Calculated properties

Q: What does r²SCAN give for TiZn2Si (P4/mmm, no. 123)?
A: The formation enthalpy is -0.33 eV atom⁻¹.

Q: What does rev-vdW-DF2 give for ScTa3Ag4 (I4mm) (remark: doubtful: it includes the strain energy of another functional's geometry)?
A: The formation enthalpy is 0.16 eV atom⁻¹.

Task: estimate the rSCAN result for Au3NbSe2Te2 (Cmm2, no. 35) (remark: doubtful: it includes the strain energy of another functional's geometry).
Answer: formation enthalpy -0.35 eV atom⁻¹

Task: estimate the PBEsol result for Cu3In4 (R-3m).
Answer: formation enthalpy 0.06 eV atom⁻¹

Q: What does r²SCAN give for SnGe7 (P-4m2, no. 115)?
A: The formation enthalpy is 0.03 eV atom⁻¹.

Task: estimate the r²SCAN result for LaScPt2Ga2 (P-3m1, no. 164).
Answer: formation enthalpy -1.16 eV atom⁻¹

Task: estimate the LDA result for ScBiS2 (P1) (remark: doubtful: it includes the strain energy of another functional's geometry).
Answer: formation enthalpy -1.35 eV atom⁻¹

Task: estimate the MACE-MPA-0+D3(BJ) (machine-learned potential) result for Y2InAlS6 (R3, no. 146).
Answer: formation enthalpy -1.51 eV atom⁻¹